{"formula": "Ag2ZrTe3", "sg": "C2/m", "case": "conduction electrons", "xc": "HSE06 + SOC", "S (300 K, doping 1e+18 cm⁻³) [μV K⁻¹]": -583, "S (300 K, doping 1e+19 cm⁻³) [μV K⁻¹]": -385, "S (300 K, doping 1e+20 cm⁻³) [μV K⁻¹]": -187, "S (300 K, doping 1e+21 cm⁻³) [μV K⁻¹]": -16}
{"formula": "BiMg2O2(PO4)", "sg": "Cmcm", "case": "conduction electrons", "xc": "HSE06 + SOC", "S (300 K, doping 1e+18 cm⁻³) [μV K⁻¹]": -604, "S (300 K, doping 1e+19 cm⁻³) [μV K⁻¹]": -406, "S (300 K, doping 1e+20 cm⁻³) [μV K⁻¹]": -210, "S (300 K, doping 1e+21 cm⁻³) [μV K⁻¹]": -47}
{"formula": "Cd7ZnTe8", "sg": "F-43m", "case": "hole carriers", "xc": "HSE06 + SOC", "S (300 K, doping 1e+18 cm⁻³) [μV K⁻¹]": 468, "S (300 K, doping 1e+19 cm⁻³) [μV K⁻¹]": 274, "S (300 K, doping 1e+20 cm⁻³) [μV K⁻¹]": 107, "S (300 K, doping 1e+21 cm⁻³) [μV K⁻¹]": 28}
{"formula": "Ba3P14", "sg": "P21/c", "case": "conduction electrons", "xc": "r2SCAN + SOC", "S (300 K, doping 1e+18 cm⁻³) [μV K⁻¹]": -560, "S (300 K, doping 1e+19 cm⁻³) [μV K⁻¹]": -366, "S (300 K, doping 1e+20 cm⁻³) [μV K⁻¹]": -201, "S (300 K, doping 1e+21 cm⁻³) [μV K⁻¹]": -67}